Calculated properties

K2ZnNiF6 in Fm-3m; r²SCAN+U; convex hull distance ΔE_hull: 3 meV atom⁻¹; density ρ: 4.02 g/cm^3
orthorhombic Ca₅YAu₆ intermetallic in Immm, orthorhombic; r²SCAN; elastic tensor component C11: 95.4 GPa; elastic tensor component C12: 44.0 GPa; elastic tensor component C13: 41.9 GPa; elastic tensor component C22: 92.7 GPa; elastic tensor component C23: 45.0 GPa; elastic tensor component C33: 93.2 GPa
triclinic BaHf₁₅O₃₁ (barium hafnium oxide) in P1, triclinic; r²SCAN; electron band mass: 6.70 m_e
monoclinic K₄RhO₄ (potassium rhodium oxide) in C2/m, monoclinic; r²SCAN; electron density-of-states effective mass: 12 m_e; NC (300 K): 9.9e+20 cm⁻³; energy offset of the next same-spin conduction band: 0.00 eV; effective mass of a hole (m*h): 27 m_e; density of states effective mass of holes: 15 m_e; effective density of states for holes at T = 300 K: 1.4e+21 cm⁻³
Ba2InTiSe5 in Cmc21; r²SCAN+rVV10; avg. spin mag. moment per Ti (own + induced): 1 Bohr magnetons
triclinic CaCrAmO₄ (calcium chromium americium oxide) in P1̄, triclinic; r²SCAN+U; net spin moment: 0.00 μB per atom
orthorhombic LaAuS₂ (lanthanum gold sulfide) in Pbcm, orthorhombic; r²SCAN; electron band mass: 0.52 m_e
orthorhombic C₂H₆AlCl₃Se in Pbcm, orthorhombic; r²SCAN+rVV10 shifted to the HSE06 gap; zero-frequency electronic refractive index: 1.69; high-frequency dielectric constant: 2.84; optical constant n at 589 nm: 1.71; long-wavelength birefringence: 0.049; Δn at 589 nm: 0.050; Abbe value: 44
cubic RbSrIrH₆ (rubidium strontium iridium hydride) in F4̄3m, cubic; r²SCAN; ΔHf: -0.60 eV per atom
hexagonal ErFe₆Ge₆ (erbium iron germanide) in P6/mmm, hexagonal; r²SCAN; n(Ge 4p) per atom summed over filled states: 3.0; occupied Ge 4p band center relative to the Fermi level: -4.10 eV
orthorhombic Ba₃MgAg intermetallic in Cmcm, orthorhombic; r²SCAN; nearest-neighbour bond length d(Ba–Mg): 3.59 angstrom; nearest-neighbour bond length d(Ba–Ag): 3.60 angstrom
trigonal YAg₈In₃ intermetallic in P3m1, trigonal; r²SCAN; unscreened plasma energy of the conduction electrons: 3.70 eV; lowest bare plasma energy over all polarisations: 3.63 eV; lowest-energy plasmon: 9.38 eV; plasmonic quality factor −ε1/ε2 at 633 nm: 1.2; absorptance averaged over the solar spectrum in the opaque limit: 23 %; T_vis of a 10 nm film: 23 %
rhombohedral BaNiC₂O₆ in R3̄, rhombohedral; HSE; computed energy gap: 5.25 eV
tetragonal Ni₂IrPt intermetallic in P4/mmm, tetragonal; r²SCAN; imaginary part of the interband dielectric function at 3 eV: 12; imaginary part of the interband dielectric function at 5 eV: 5.0
triclinic Pd₁₃Sb₂ (palladium antimonide) in P1̄, triclinic; r²SCAN; average atomic basin volume of palladium from Bader analysis: 15.5 Å3; average atomic basin volume of antimony from Bader analysis: 16.3 Å3
orthorhombic Na₂ScF₅ (sodium scandium fluoride) in Cmcm, orthorhombic; r²SCAN; hole effective mass along [001]: 5.0 m_e; b-axis hole mass mh,b: 7.5 m_e